| crystal | symmetry | case | method | remark | result | expt. |
|---|---|---|---|---|---|---|
| Mg₂IrAl₃ | R-3m | - | r2SCAN | - | lattice constant a 5.257 angstrom; length of lattice vector c 12.48 angstrom | - |
| BaScSi | P4/nmm | - | r2SCAN | - | lattice constant a 4.850 angstrom; length of lattice vector c 7.446 angstrom | - |
| Ag3BiS2Se2 | P1 | - | r2SCAN | - | lattice constant a 5.945 angstrom; b-axis length 5.985 angstrom; length of lattice vector c 7.281 angstrom; mass per unit volume 5.907 g/cm3; ⟨d_NN⟩ 2.541 angstrom; mean bond length at the Bi site for 4-fold coordination 2.638 angstrom | - |
| MgPbSnS₃ | P3m1 | aluminum incorporated on the tin sublattice (Al_Sn), 1 in every 4 substituted | r2SCAN | - | lattice constant a 3.957 angstrom; length of lattice vector c 10.13 angstrom; average distance from the dopant site to its 6 nearest neighbors 2.593 angstrom; ΔV/V (per-atom volumes) -0.949 % | - |
| Cs₂SnHgBr₆ | Fm-3m | antimony incorporated on the tin sublattice (Sb_Sn), 1 in every 4 substituted | r2SCAN | - | lattice constant a 11.41 angstrom; average distance from the dopant site to its 6 nearest neighbors 2.787 angstrom | - |
| In4Al4P7As | P2 | Sn substituting for P (site 3 of 5), 1 in 14 | r2SCAN | - | lattice constant a 5.700 angstrom; b-axis length 5.733 angstrom; length of lattice vector c 11.61 angstrom; average distance from the dopant site to its 4 nearest neighbors 2.681 angstrom; ΔV/V (per-atom volumes) 2.120 % | - |
| Sc2SiS | Cmcm | As substituting for Si, 1 in 8 | r2SCAN | - | lattice constant a 3.793 angstrom; b-axis length 20.40 angstrom; length of lattice vector c 3.716 angstrom; average distance from the dopant site to its 9 nearest neighbors 2.760 angstrom; ΔV/V (per-atom volumes) 0.386 % | - |
| In₅PAsSb₃ | Imm2 | - | r2SCAN | - | lattice constant a 4.485 angstrom; b-axis length 4.485 angstrom; length of lattice vector c 31.64 angstrom | - |
| PbCdSe₂ | C2/m | lithium incorporated on the lead sublattice (Li_Pb) (site 1 of 2), 1 in every 12 substituted | r2SCAN | - | lattice constant a 7.210 angstrom; b-axis length 4.163 angstrom; length of lattice vector c 27.49 angstrom; average distance from the dopant site to its 6 nearest neighbors 2.951 angstrom; ΔV/V (per-atom volumes) -1.435 % | - |
| Fe₂PdAl₂B₂ | Cmmm | - | PBEsol | - | lattice constant a 2.878 angstrom; b-axis length 17.90 angstrom; length of lattice vector c 2.812 angstrom | - |
| HfPdSn | P63mc | Sc substituting for Hf, 1 in 12 | r2SCAN | - | lattice constant a 4.468 angstrom; length of lattice vector c 6.938 angstrom; average distance from the dopant site to its 14 nearest neighbors 3.191 angstrom; ΔV/V (per-atom volumes) 0.129 % | - |
| GeS₂O₈ | C2/m | chlorine incorporated on the oxygen sublattice (Cl_O) (site 3 of 3), 1 in every 24 substituted | r2SCAN+D3(BJ) | - | lattice constant a 9.341 angstrom; b-axis length 7.233 angstrom; length of lattice vector c 4.547 angstrom; avg. dopant–NN distance 2.147 angstrom; ΔV/V (per-atom volumes) 9.832 % | - |
| Mg₅La₆Ag | Cmmm | - | r2SCAN | - | lattice constant a 5.589 angstrom; b-axis length 16.78 angstrom; length of lattice vector c 7.879 angstrom | - |
| BiSb3Se6 | P21/m | Cl substituting for Se (site 4 of 6), 1 in 24 | r2SCAN | - | lattice constant a 11.94 angstrom; b-axis length 4.103 angstrom; length of lattice vector c 12.57 angstrom; avg. dopant–NN distance 2.877 angstrom; ΔV/V (per-atom volumes) 0.177 % | - |
| Ta₃As | P1 | - | r2SCAN | - | lattice constant a 5.121 angstrom; b-axis length 7.748 angstrom; length of lattice vector c 7.748 angstrom | - |
| Mg₂Ga | P-62c | - | PBEsol | doubtful: the k-mesh, or the interpolation on it, may be too coarse | lattice constant a 7.681 angstrom; length of lattice vector c 6.943 angstrom | a = 7.861, c = 6.958 Å (hexagonal) |
| RbKLi2Se2 | P4mm | Cl substituting for Se (site 2 of 2), 1 in 8 | r2SCAN | - | lattice constant a 4.520 angstrom; length of lattice vector c 7.896 angstrom; ΔV/V (per-atom volumes) 5.101 % | - |
| orthorhombic ZnSiN₂ | Pna2₁ | copper incorporated on the zinc sublattice (Cu_Zn), 1 in every 8 substituted | r2SCAN | - | lattice constant a 5.216 angstrom; b-axis length 6.274 angstrom; length of lattice vector c 5.017 angstrom; average distance from the dopant site to its 4 nearest neighbors 2.047 angstrom; ΔV/V (per-atom volumes) -0.140 % | - |
| Ta₅Nb₃C₂N₂ | P3m1 | vanadium incorporated on the niobium sublattice (site 1 of 3), 1 in every 12 substituted | r2SCAN | - | lattice constant a 3.104 angstrom; length of lattice vector c 19.55 angstrom; average distance from the dopant site to its 3 nearest neighbors 2.096 angstrom; ΔV/V (per-atom volumes) -0.677 % | - |
| MoAl₅ | P6₃22 | manganese incorporated on the molybdenum sublattice (Mn_Mo), 25% Mn substitution | r2SCAN | - | lattice constant a 4.848 angstrom; length of lattice vector c 8.776 angstrom; average distance from the dopant site to its 12 nearest neighbors 2.728 angstrom; ΔV/V (per-atom volumes) -1.663 % | - |
| Ba₃RuFe₂O₉ | P-3m1 | - | r2SCAN | - | lattice constant a 5.641 angstrom; length of lattice vector c 6.922 angstrom | - |
| ordered NbSe₁.₅Te₀.₅ | P-6m2 | - | r2SCAN+D3(BJ) | - | lattice constant a 3.501 angstrom; length of lattice vector c 26.39 angstrom | - |
| TaSi₂ | P3₂12 | beryllium incorporated on the silicon sublattice (Be_Si), 1 in every 18 substituted | r2SCAN | - | lattice constant a 4.766 angstrom; length of lattice vector c 6.557 angstrom; average distance from the dopant site to its 14 nearest neighbors 2.810 angstrom; ΔV/V (per-atom volumes) -0.564 % | - |
| Cu₇P | Fm-3m | - | r2SCAN | - | lattice constant a 7.185 angstrom | - |